Simulation summary

When Ge-Ge scission by H2O(l) (Ge model cluster: Ge(GeH₃)(OH)₂-GeH₃) (associative route in pure H₂O, 3 explicit waters in addition to the reactants) is calculated with r2SCAN-D4/SMD//B3LYP-D4 (remark: this method missed its lab check), the G_rel of the reactant complex (RC) at 25 °C, with the infinitely separated reactants set to zero is 3.0 kJ/mol, the Gibbs free energy of the first intermediate (adduct) relative to the separated reactants at 25 °C is 87.3 kJ/mol, the free energy of the Ge–Ge cleavage transition state TS2 at 25 °C relative to the reactants at infinite separation is 122.1 kJ/mol, the Gibbs energy of the 2nd intermediate with respect to the infinitely separated reactants at 25 °C (bond ruptured, new group attached to the centre) is 115.0 kJ/mol and the Gibbs free energy change from the separated reactants to the product complex at 25 °C is 4.0 kJ/mol.
When H₃O⁺-mediated Si–O bond hydrolysis in Si(OSiH₃)₂(CH₃)–OSiH₃ (low-k SiCOH cluster model) in aqueous solution (3 additional explicit water molecules, 1 M etchant, associative mechanism) is calculated with LC-ωPBE-D3(BJ)/SMD//B3LYP-D4 (remark: this method missed its lab check; probably too high, as the hydronium must stay beside the bond), the G_rel of the reactant complex (RC) at 25 °C, with the infinitely separated reactants set to zero is 45.4 kJ/mol, the ΔG at 25 °C from the separated reactants to the first transition state (Si–O bond formation with hydrogen transfer) is 94.9 kJ/mol, the free energy ΔG of the reaction intermediate referenced to infinitely separated reactants (adduct, 25 °C) is 82.7 kJ/mol, the ΔG of TS2 vs. separated reactants (Si–O cleavage, 25 °C) is 89.7 kJ/mol and the Gibbs free energy change from the separated reactants to the product complex at 25 °C is 63.0 kJ/mol.
When Si–H bond cleavage in the silicon cluster model SiH(SiH₃)₂-H by HF₂⁻ in aqueous solution (3 additional explicit water molecules, 1 M etchant, associative mechanism) is calculated with ωB97M-V/C-PCM//B3LYP-D4 (remark: this method missed its lab check), the G_rel of the reactant complex (RC) at 25 °C, with the infinitely separated reactants set to zero is 35.9 kJ/mol, the ΔG_TS1 vs. isolated reactants (Si–F bond making plus 2 H transfers, T = 25 °C) is 72.6 kJ/mol, the free energy ΔG of the reaction intermediate referenced to infinitely separated reactants (adduct, 25 °C) is 65.2 kJ/mol, the ΔG‡ of TS2 (Si–H scission with H transfer, 25 °C) measured from the separated reactants is 80.8 kJ/mol and the Gibbs free energy change from the separated reactants to the product complex at 25 °C is -43.2 kJ/mol.
We ran PBE0-D3(BJ)/SMD//B3LYP-D4 on the aqueous cleavage of the Sn-O bond of Sn(CH3)(OH)2-OSn(OH)2CH3 (a cluster model of a tin-oxo resist) by oxalic acid (3 added explicit waters, c(etchant) = 1 mol/L, via initial addition of the new group to the metal) (remark: this method missed its lab check; includes the metal's uptake of water; the metal may hold too few waters; forms with a further bridge, which can be much lower, were left out) and found that its G_rel of the reactant complex (RC) at 25 °C, with the infinitely separated reactants set to zero is -22.8 kJ/mol, its free-energy difference at 25 °C (first intermediate, with the bond intact and a non-water entering group attached to the metal, minus separated reactants) is -24.2 kJ/mol, its ΔG of TS2 vs. separated reactants (Sn–O formation, 25 °C) is -12.8 kJ/mol, its ΔG(separated reactants → Int2) at 25 °C, with the bond still intact and a new ligand other than water on the metal is -63.6 kJ/mol, its free energy of the third transition state (2 hydrogen transfers) relative to the isolated reactants at 25 °C is -46.3 kJ/mol and its ΔG of INT3 vs. separated reactants (bond intact, new ligand other than H2O on the metal, 25 °C) is -64.4 kJ/mol.
When the wet-etch reaction in which aqueous HF₂⁻ breaks the Ge-Ge bond of germanium modeled as a GeH₂(OH)-GeH₃ cluster (direct mechanism with no adduct intermediate, 3 additional explicit waters, etchant concentration 1 mol/L) is calculated with ωB97M-V/C-PCM//B3LYP-D4 (remark: this method missed its lab check), the G_rel of the reactant complex (RC) at 25 °C, with the infinitely separated reactants set to zero is 22.2 kJ/mol, the G(intermediate) − G(separated reactants) at 25 °C (bond broken, new group on the center) is 112.8 kJ/mol, the free energy of the hydrogen-transfer transition state TS2 with respect to the isolated reactants at 25 °C is 123.4 kJ/mol and the Gibbs free energy change from the separated reactants to the product complex at 25 °C is 1.2 kJ/mol.
When the aqueous cleavage of the Si-O bond of Si(CH=CH2)(OH)2-OSiH3 (a cluster model of a low-k film or a silane's monolayer) by HF (3 further explicit waters, etchant at 1 mol/L, associative path) is calculated with ωB97M-V/SMD//B3LYP-D4 (remark: this method missed its lab check), the G_rel of the reactant complex (RC) at 25 °C, with the infinitely separated reactants set to zero is 19.8 kJ/mol, the ΔG_TS1 vs. isolated reactants (Si–F bond making plus 2 H transfers, T = 25 °C) is 53.4 kJ/mol, the Gibbs free energy of the first intermediate (adduct) relative to the separated reactants at 25 °C is 47.5 kJ/mol, the Gibbs energy ΔG of the 2nd intermediate (addition complex) relative to the infinitely separated reactants at 25 °C is 42.3 kJ/mol and the Gibbs free energy change from the separated reactants to the product complex at 25 °C is 10.5 kJ/mol.
We ran ωB97M-V/SMD//B3LYP-D4 on the aqueous cleavage of the Si-O bond of Si(OH)2-O in the ring Si(OH)2O(SiH2O)4 (a cluster model of SiO2) by HF (3 additional explicit water molecules, 1 M etchant, associative mechanism) (remark: this method missed its lab check) and found that its G_rel of the reactant complex (RC) at 25 °C, with the infinitely separated reactants set to zero is 15.5 kJ/mol, its ΔG at 25 °C from the separated reactants to the first transition state (Si–F bond formation with hydrogen transfer) is 45.9 kJ/mol, its free energy ΔG of the reaction intermediate referenced to infinitely separated reactants (adduct, 25 °C) is 36.3 kJ/mol, its Gibbs energy of the Si–O cleavage/H-transfer transition state TS2 at 25 °C relative to the reactants at infinite separation is 41.9 kJ/mol and its Gibbs free energy change from the separated reactants to the product complex at 25 °C is 8.6 kJ/mol.
We ran ωB97M-V/C-PCM//B3LYP-D4 on the cleavage of the Ge–H bond in the germanium cluster model Ge(GeH₃)₃–H by HF in aqueous solution (direct mechanism with no adduct intermediate, 3 additional explicit waters, etchant concentration 1 mol/L) (remark: this method missed its lab check) and found that its G_rel of the reactant complex (RC) at 25 °C, with the infinitely separated reactants set to zero is 44.3 kJ/mol, its free energy change at 25 °C from the separate reactants to the transition state for Ge-F bond making, Ge-H bond breaking and H transfer is 172.9 kJ/mol and its Gibbs free energy change from the separated reactants to the product complex at 25 °C is 41.2 kJ/mol.
When the wet-etch reaction in which aqueous HF₂⁻ breaks the Si-Si bond of silicon modeled as a SiH₂(OH)-SiH₃ cluster (3 additional explicit water molecules, 1 M etchant, associative mechanism) is calculated with ωB97M-V/C-PCM//B3LYP-D4 (remark: this method missed its lab check), the G_rel of the reactant complex (RC) at 25 °C, with the infinitely separated reactants set to zero is 23.4 kJ/mol, the ΔG of TS1 for Si-F bond formation at 25 °C with respect to the separate reactants is 50.6 kJ/mol, the Gibbs free energy of the first intermediate (adduct) relative to the separated reactants at 25 °C is 27.1 kJ/mol, the free energy of the Si–Si cleavage transition state TS2 at 25 °C relative to the reactants at infinite separation is 59.2 kJ/mol, the Gibbs energy of the 2nd intermediate with respect to the infinitely separated reactants at 25 °C (bond ruptured, new group attached to the centre) is 49.3 kJ/mol and the free energy of the H-transfer transition state TS3 relative to the isolated reactants at 25 °C is 50.4 kJ/mol.
When aqueous-phase acidic hydrolysis of the silicon–nitrogen bond by H₃O⁺ in silicon nitride modeled as the Si(OH)₂F-NHSiH₃ cluster (3 additional explicit water molecules, 1 M etchant, associative mechanism) is calculated with DLPNO-CCSD(T)/CBS//B3LYP-D4 plus ωB97M-V/SMD solvation (remark: this method missed its lab check), the G_rel of the reactant complex (RC) at 25 °C, with the infinitely separated reactants set to zero is 37.8 kJ/mol, the ΔG of TS1 for Si-O bond formation at 25 °C with respect to the separate reactants is 49.7 kJ/mol, the Gibbs free energy of the first intermediate (adduct) relative to the separated reactants at 25 °C is 22.1 kJ/mol, the free energy of the hydrogen-transfer transition state TS2 with respect to the isolated reactants at 25 °C is 27.6 kJ/mol, the Gibbs energy ΔG of the 2nd intermediate (addition complex) relative to the infinitely separated reactants at 25 °C is 24.2 kJ/mol and the ΔG(TS3, Si–N cleavage) vs. separated reactants at 25 °C is 37.9 kJ/mol.
We ran PBE0-D3(BJ)/SMD//B3LYP-D4 on the oxidation of the Ge–H bond in the Ge cluster model Ge(GeH₃)₂(OH)-H by peracetic acid in aqueous solution (concerted oxidation with 3 additional explicit waters, etchant concentration 1 mol L⁻¹) (remark: this method missed its lab check) and found that its G_rel of the reactant complex (RC) at 25 °C, with the infinitely separated reactants set to zero is 12.2 kJ/mol, its ΔGTS vs. isolated reactants (Ge–O + H–O formation, Ge–H + O–O scission, T = 25 °C) is 85.2 kJ/mol and its Gibbs free energy change from the separated reactants to the product complex at 25 °C is -367.4 kJ/mol.
When the reaction of the HF₂⁻ anion with GeF₃–SnH₃ (model compound for GeSn) that cleaves the Ge–Sn linkage in water (3 additional explicit water molecules, 1 M etchant, associative mechanism) is calculated with PBE0-D3(BJ)/SMD//B3LYP-D4 (remark: this method missed its lab check), the G_rel of the reactant complex (RC) at 25 °C, with the infinitely separated reactants set to zero is 33.2 kJ/mol, the ΔG at 25 °C from the separated reactants to the first transition state (Ge–F bond formation with hydrogen transfer) is 32.4 kJ/mol, the Gibbs free energy of the first intermediate (adduct) relative to the separated reactants at 25 °C is 8.3 kJ/mol, the free energy of the second transition state (Ge–F bond formation and hydrogen transfer) with respect to the isolated reactants at 25 °C is 30.7 kJ/mol, the Gibbs energy ΔG of the 2nd intermediate (addition complex) relative to the infinitely separated reactants at 25 °C is 27.0 kJ/mol and the ΔG(TS3, Ge–Sn cleavage) vs. separated reactants at 25 °C is 113.5 kJ/mol.
We ran r2SCAN-D4/SMD//B3LYP-D4 on the aqueous oxidation of the Si-H bond of SiH-H on an edge of a ten-atom cage cut from silicon and capped with H, as on a (100) face (a cluster model of silicon) by peracetic acid (microsolvated by 3 additional H2O, c(etchant) = 1 mol/L, oxidation in multiple steps) (remark: this method missed its lab check) and found that its G_rel of the reactant complex (RC) at 25 °C, with the infinitely separated reactants set to zero is 22.7 kJ/mol, its free energy ΔG of the reaction intermediate referenced to infinitely separated reactants (adduct, 25 °C) is 79.4 kJ/mol, its ΔG(TS2) vs. separated reactants (O–H formation, Si–H and O–O scission, H transfer, 25 °C) is 84.9 kJ/mol and its Gibbs free energy change from the separated reactants to the product complex at 25 °C is -385.9 kJ/mol.
We ran LC-ωPBE-D3(BJ)/SMD//B3LYP-D4 on hydrolysis of the Si–Ge bond in the SiGe cluster model SiH₂F-GeH₃ by H2O in aqueous solution (associative route in pure H₂O, 3 explicit waters in addition to the reactants) (remark: this method missed its lab check) and found that its G_rel of the reactant complex (RC) at 25 °C, with the infinitely separated reactants set to zero is 20.8 kJ/mol, its Gibbs free energy of the first intermediate (adduct) relative to the separated reactants at 25 °C is 63.6 kJ/mol, its ΔG of TS2 vs. separated reactants (Si–Ge cleavage, 25 °C) is 88.2 kJ/mol, its Gibbs energy of the 2nd intermediate with respect to the infinitely separated reactants at 25 °C (bond ruptured, new group attached to the centre) is 74.6 kJ/mol, its free energy of the third transition state (2 hydrogen transfers) relative to the isolated reactants at 25 °C is 70.4 kJ/mol and its Gibbs free energy change from the separated reactants to the product complex at 25 °C is -72.8 kJ/mol.
We ran LC-ωPBE-D3(BJ)/SMD//B3LYP-D4 on the oxidation of the Si-Si linkage in Si(SiH₃)₂(OH)-SiH₃ (a molecular model of silicon) in aqueous media with H₂O₂ as the oxidant (microsolvated by 2 additional H2O, c(etchant) = 1 mol/L, oxidation in multiple steps) (remark: this method missed its lab check) and found that its G_rel of the reactant complex (RC) at 25 °C, with the infinitely separated reactants set to zero is 17.6 kJ/mol, its free energy ΔG of the reaction intermediate referenced to infinitely separated reactants (adduct, 25 °C) is 98.7 kJ/mol, its Gibbs free energy change from the separate reactants to transition state 2 (Si–O bond formation, Si–Si and O–O bond rupture, H transfer) at 25 °C is 126.9 kJ/mol and its Gibbs free energy change from the separated reactants to the product complex at 25 °C is -496.0 kJ/mol.
When Si(CH₃)(OH)₂–OH + HF·H₃O⁺ (aqueous Si–O cleavage, low-k OSG cluster model) (1 M pre-complexed etchant, +3 explicit H2O, associative route) is calculated with ωB97M-V/C-PCM//B3LYP-D4 (remark: this method missed its lab check), the G_rel of the reactant complex (RC) at 25 °C, with the infinitely separated reactants set to zero is 21.1 kJ/mol, the ΔG_TS1 vs. isolated reactants (Si–F bond making plus 3 H transfers, T = 25 °C) is 68.6 kJ/mol, the Gibbs free energy of the first intermediate (adduct) relative to the separated reactants at 25 °C is 20.1 kJ/mol, the Gibbs energy ΔG of the 2nd intermediate (addition complex) relative to the infinitely separated reactants at 25 °C is 19.5 kJ/mol and the Gibbs free energy change from the separated reactants to the product complex at 25 °C is -11.5 kJ/mol.
When the aqueous oxidation of the Si-Si bond of SiH2(OH)-Si(GeH3)3 (a cluster model of SiGe) by HO2⁻ (microsolvated by 3 additional H2O, c(etchant) = 1 mol/L, oxidation in multiple steps) is calculated with ωB97M-V/SMD//B3LYP-D4 (remark: this method missed its lab check), the G_rel of the reactant complex (RC) at 25 °C, with the infinitely separated reactants set to zero is -10.4 kJ/mol, the ΔG of TS1 for Si-O bond formation at 25 °C with respect to the separate reactants is 18.0 kJ/mol, the free energy ΔG of the reaction intermediate referenced to infinitely separated reactants (adduct, 25 °C) is -6.3 kJ/mol, the Gibbs free energy change from the separate reactants to transition state 2 (Si–O bond formation, Si–Si and O–O bond rupture, H transfer) at 25 °C is 9.6 kJ/mol and the Gibbs free energy change from the separated reactants to the product complex at 25 °C is -516.2 kJ/mol.
When the aqueous oxidation of the Si-As bond of SiH2(OH)-AsH2 (a cluster model of arsenic-doped silicon) by H2O2 (microsolvated by 3 additional H2O, c(etchant) = 1 mol/L, oxidation in multiple steps) is calculated with PBE0-D3(BJ)/SMD//B3LYP-D4 (remark: this method missed its lab check), the G_rel of the reactant complex (RC) at 25 °C, with the infinitely separated reactants set to zero is 16.6 kJ/mol, the free energy ΔG of the reaction intermediate referenced to infinitely separated reactants (adduct, 25 °C) is 65.7 kJ/mol, the Gibbs energy of the second transition state relative to the separated reactants (As-O forms, Si-As breaks, O-O breaks and 2 H transfers, 25 °C) is 84.1 kJ/mol and the Gibbs free energy change from the separated reactants to the product complex at 25 °C is -353.9 kJ/mol.
We ran ωB97M-V/SMD//B3LYP-D4 on the aqueous cleavage of the Si-N bond of Si(OH)2F-NHSiH3 (a cluster model of silicon nitride) by H3PO4 (3 further explicit waters, etchant at 1 mol/L, associative path) (remark: this method missed its lab check) and found that its G_rel of the reactant complex (RC) at 25 °C, with the infinitely separated reactants set to zero is 14.7 kJ/mol, its ΔG of TS1 for Si-O bond formation at 25 °C with respect to the separate reactants is 29.9 kJ/mol, its Gibbs free energy of the first intermediate (adduct) relative to the separated reactants at 25 °C is 23.2 kJ/mol, its free energy of the hydrogen-transfer transition state TS2 with respect to the isolated reactants at 25 °C is 36.2 kJ/mol, its Gibbs energy ΔG of the 2nd intermediate (addition complex) relative to the infinitely separated reactants at 25 °C is -0.5 kJ/mol and its ΔG(TS3, Si–N cleavage) vs. separated reactants at 25 °C is 18.7 kJ/mol.
When the Si-F cleavage reaction between the OH⁻ anion and halogen-etched silicon in aqueous media (cluster model: Si(SiH₃)₃-F) (no further explicit waters, etchant at 1 mol/L, associative path) is calculated with ωB97M-V/SMD//B3LYP-D4 (remark: this method missed its lab check; with so few waters the separated reactants lie too high, so the etchant seems too reactive), the G_rel of the reactant complex (RC) at 25 °C, with the infinitely separated reactants set to zero is 19.2 kJ/mol, the free energy ΔG of the reaction intermediate referenced to infinitely separated reactants (adduct, 25 °C) is -75.5 kJ/mol, the ΔG of TS2 vs. separated reactants (Si–F cleavage, 25 °C) is -44.7 kJ/mol and the Gibbs free energy change from the separated reactants to the product complex at 25 °C is -65.0 kJ/mol.
When the aqueous Si(OH)₃-Cl + OH⁻ reaction (Si-Cl bond broken) (direct mechanism with no adduct intermediate, 3 additional explicit waters, etchant concentration 1 mol/L) is calculated with ωB97M-V/SMD//B3LYP-D4 (remark: this method missed its lab check), the G_rel of the reactant complex (RC) at 25 °C, with the infinitely separated reactants set to zero is -29.0 kJ/mol, the G(TS) − G(separated reactants) for Si–O bond making, Si–Cl bond breaking and 2 H transfers at 25 °C is 7.3 kJ/mol and the Gibbs free energy change from the separated reactants to the product complex at 25 °C is -119.2 kJ/mol.
When hydrolysis of the Ga–O bond in the Ga₂O₃ cluster model GaF₂(H₂O)-OGa(OH)₂(H₂O) by H2O in aqueous solution (hydrolytic cleavage in neat water with 3 additional explicit waters) is calculated with LC-ωPBE-D3(BJ)/SMD//B3LYP-D4 (remark: this method missed its lab check; includes the metal's uptake of water; the metal may hold too few waters; forms with a further bridge, which can be much lower, were left out), the G_rel of the reactant complex (RC) at 25 °C, with the infinitely separated reactants set to zero is -19.2 kJ/mol, the G(TS) − ΣG(isolated reactants) for Ga–O bond cleavage at 25 °C is 17.5 kJ/mol and the Gibbs free energy change from the separated reactants to the product complex at 25 °C is -4.6 kJ/mol.
We ran LC-ωPBE-D3(BJ)/SMD//B3LYP-D4 on the aqueous cleavage of the Ge-Cl bond of Ge(OH)3-Cl by HF (3 further explicit waters, etchant at 1 mol/L, associative path) (remark: this method missed its lab check) and found that its G_rel of the reactant complex (RC) at 25 °C, with the infinitely separated reactants set to zero is 18.0 kJ/mol, its ΔG at 25 °C from the separated reactants to the first transition state (Ge–F bond formation with hydrogen transfer) is 37.1 kJ/mol, its Gibbs free energy of the first intermediate (adduct) relative to the separated reactants at 25 °C is 15.6 kJ/mol, its free energy of the hydrogen-transfer transition state TS2 with respect to the isolated reactants at 25 °C is 15.4 kJ/mol, its Gibbs energy ΔG of the 2nd intermediate (addition complex) relative to the infinitely separated reactants at 25 °C is 10.2 kJ/mol and its Gibbs free energy change from the separated reactants to the product complex at 25 °C is 19.8 kJ/mol.
We ran ωB97M-V/C-PCM//B3LYP-D4 on F⁻-mediated splitting of Si(OH)₃-OSi(OH)₃ (SiO₂ model cluster) at its Si–O bond under aqueous conditions (3 additional explicit water molecules, 1 M etchant, associative mechanism) (remark: this method missed its lab check) and found that its G_rel of the reactant complex (RC) at 25 °C, with the infinitely separated reactants set to zero is -13.8 kJ/mol, its ΔG of TS1 for Si-F bond formation at 25 °C with respect to the separate reactants is 15.7 kJ/mol, its free energy ΔG of the reaction intermediate referenced to infinitely separated reactants (adduct, 25 °C) is 0.6 kJ/mol, its ΔG of TS2 vs. separated reactants (Si–O cleavage, 25 °C) is 40.8 kJ/mol and its Gibbs free energy change from the separated reactants to the product complex at 25 °C is 15.5 kJ/mol.